1. carbon in Fd-3m, Cl at a substitutional site (ClC), 0 charge state, S = 3/2, near-C2v symmetry: PBEsol on HSE06 geometries (remark: the ground state is unsure) total carbon spin population 2.43 electrons, total chlorine spin population 0.57 electrons
2. monoclinic zirconia, substitutional C impurity at the O site (CO), S = 1/2 center of charge -1 and roughly C1 symmetry, on the O site coordinated by 4 Zr at 2.21 Å on average: r2SCAN on HSE06 geometries (remark: this charge is never the stable one) total carbon spin population 0.68 electrons, total oxygen spin population 0.19 electrons, total zirconium spin population 0.12 electrons
3. 4H-silicon carbide, Mg-H pair ($\mathrm{Mg_{Si}}$–$\mathrm{H_{i}}$), polytype: 4H, site: Si (k), charge: 0, electron spin: 1/2, defect point group: ~C1: HSE06 hybrid DFT total carbon spin population 0.93 electrons, total hydrogen spin population 0.00 electrons, total magnesium spin population 0.05 electrons, total silicon spin population 0.02 electrons
4. monoclinic hafnium oxide, substitutional C impurity at the O site (CO), S = 1/2 center of charge -1 and roughly C1 symmetry, on the O site coordinated by 4 Hf at 2.20 Å on average: HSE06 hybrid DFT (remark: this charge is never the stable one) total carbon spin population 0.69 electrons, total hafnium spin population 0.12 electrons, total oxygen spin population 0.18 electrons